Calculated properties

Q: What does r2SCAN ΔSCF on r2SCAN+rVV10 geometries give for a Ru atom (in C8H8O2Ru; bonded to 4 C, and to O and 3 Mo of the surface) of reacted tricarbonyl(1,3-cyclohexadiene)ruthenium (split into C8H8O2Ru (on Mo and O) and CO (on Mo)) on Mo(110)-(2×1) with 0.5 ML of O in threefold hollow sites (coverage 0.89 per nm²) (remark: not checked against measurements; other products may be lower; less sure for a transition metal in a compound)?
A: The core-level Ru 3d5/2 binding-energy shift (relative to Ru bonded to 7 C in gaseous Ru(chd)(CO)3, after adding the adsorbate-free surface's work function) is -2.06 eV, the initial-state part of the Ru 3d5/2 shift (relative to Ru bonded to 7 C in gaseous Ru(chd)(CO)3, after adding the adsorbate-free surface's work function) is 0.26 eV and the final-state (screening) part of the Ru 3d5/2 shift (relative to Ru bonded to 7 C in gaseous Ru(chd)(CO)3, after adding the adsorbate-free surface's work function) is -2.32 eV.

Task: estimate the transition-state theory on HSE06-D3(BJ)//r2SCAN+rVV10 result for the reaction O-H* + PCl3 → O-PCl2* + HCl on amorphous SiO2 with 4.1 OH per nm² (1.45 nm² cell, gas at 10 Pa) (remark: r2SCAN+rVV10 missed its lab check on sticking probabilities; one patch of a glass that a learned potential made; the slab has a lower form).
Answer: Arrhenius activation energy of the reaction from the adsorbed state (250 °C) 1.63 eV, log10 of the rate constant of the reaction from the adsorbed state in s⁻¹ (250 °C) -3.4, log10 of the reverse rate constant in s⁻¹ (250 °C) -1.5 and log10 of the reaction probability per collision (250 °C) -13.2

Q: What does DFT (r2SCAN) give for iridium (space group Fm-3m, cubic) (in shear on (001) along [100], other stresses relaxed)?
A: The strain normal to the plane (at 1.4% shear strain) is 0.0 %, the strain normal to the plane (at 3.5% shear strain) is 0.2 %, the strain normal to the plane (at 7% shear strain) is 0.7 % and the strain normal to the plane (at 10.5% shear strain) is 1.6 %.

Task: estimate the HSE06 (partly with r2SCAN force constants) + T-matrix and Boltzmann transport result for Er on In's site in zinc-blende InAs (space group F-43m) (neutral) (remark: the same calculation in r2SCAN missed its lab check).
Answer: lattice thermal conductivity at 300 K (1e17 defects/cm³) 27.2 W/(m K), lattice thermal conductivity at 300 K (1e18 defects/cm³) 26.7 W/(m K), lattice thermal conductivity at 300 K (1e19 defects/cm³) 23.3 W/(m K), lattice thermal conductivity at 300 K (1e20 defects/cm³) 14.8 W/(m K) and lattice thermal conductivity at 300 K (1e21 defects/cm³) 7.25 W/(m K)

Task: estimate the rev-vdW-DF2 result for the Cl-transfer step from adsorbed SiCl₂CH₃ to the Co(0001) surface, SiCl₂CH₃* → SiClCH₃* + Cl* (remark: not checked against measurements).
Answer: reaction energy (each species adsorbed separately) -0.52 eV

Q: What does a collision-limit estimate on r2SCAN-D4//PBE0-D3(BJ) give for the gas-phase reaction AlCl2(NHtBu) → AlCl2 + NHtBu (remark: not checked against measurements)?
A: The log10 of an upper bound on the high-pressure rate constant in s⁻¹ (200 °C) is -23.2, the log10 of an upper bound on the high-pressure rate constant in s⁻¹ (300 °C) is -15.6 and the log10 of an upper bound on the high-pressure rate constant in s⁻¹ (400 °C) is -10.3.

Q: What does transition-state theory on rev-vdW-DF2//r2SCAN+rVV10 give for the reaction AlMe2(OiPr) → AlMe2* + OiPr* (AlMe2(OiPr) = isopropoxodimethylaluminium) on clean (100)-oriented TiN surface (1.16 nm² cell, gas at 10 Pa) (remark: this method missed its lab check on sticking probabilities; a structure isn't fully relaxed; the product can fall back, so it assumes a further step that takes 1 s; with estimated vibrations)?
A: The log10 of the net rate per site in s⁻¹, ignoring competing reactions (150 °C) is -17.0, the log10 of the net rate per site in s⁻¹, ignoring competing reactions (250 °C) is -13.9, the log10 of the net rate per site in s⁻¹, ignoring competing reactions (350 °C) is -11.8 and the log10 of the net rate per site in s⁻¹, ignoring competing reactions (450 °C) is -10.4.

Task: estimate the a mean-field microkinetic model on optB88-vdW//rev-vdW-DF2 (worse than guessing on published processes) result for thermal ALD of Rh on Rh(211) from Rh(CH2CHCH2)(CO)2, then O2, then H2 (doses: 10 Pa for 2 s then 100 Pa for 10 s then 100 Pa for 10 s, with 5 s purges) (remark: this model missed its lab check; every site acts as a step edge in the model; the precursor already loosens a ligand as it lands; the model has no sink for the precursor's carbon, so any that stays limits growth; saturation is unsure, as dense layers rebuild the surface).
Answer: lowest temperature of the ALD window (scanned from 50 to 400 °C) 50 °C

Q: What does B2GP-PLYP-D3(BJ)//ωB97X-D3(BJ) give for the gas-phase ion-pair formation e⁻ + TaCl3(OMe) → TaCl2(OMe)⁺ + Cl⁻ + e⁻ (remark: not checked against measurements)?
A: The thermochemical threshold energy at 0 K is 7.59 eV.

Q: What does PBE0-D3(BJ) give for the gas-phase reaction AlH2(nPr) → AlH + C3H8?
A: The magnitude of the transition state's imaginary frequency is 979 cm-1, the Al-H distance in the transition state (breaking bond) is 1.600 Å, the Al-C distance in the transition state (breaking bond) is 2.323 Å and the C-H distance in the transition state (forming bond) is 1.787 Å.

Q: What does r2SCAN ΔSCF on r2SCAN+rVV10 geometries give for a surface Zr atom (bonded to 6 O, and to N of the adsorbate; 0.9 Å below the adsorbate-free surface's top heavy atom; one of 3 alike) beside the adsorbed product of the step Hf(NMe2)4 → Hf(NMe2)3* + NMe2* on bare monoclinic ZrO2(-111) (coverage 0.75 per nm²) (remark: its lab check passed, but had no case like this; its calibration, in a metal, may not carry over; the product may have lower forms; less sure for a transition metal in a compound)?
A: The core-level Zr 3d5/2 binding energy (from the vacuum level of the adsorbate-free surface, calibrated to one measured line) is 186.59 eV.

Q: What does ωB97M-V/SMD//B3LYP-D4 give for the second intermediate in the aqueous cleavage of the Si-O bond of Si(NH2)3-OSiH3 (a cluster model of silicon oxynitride) by HF (3 further explicit waters, etchant at 1 mol/L, associative path; at this point: adduct)?
A: The Si-O Wiberg bond order (bond to the leaving group) is 0.65, the intrinsic atomic orbital charge on the central Si is 1.78 e and the intrinsic atomic orbital charge on the leaving O is -1.03 e.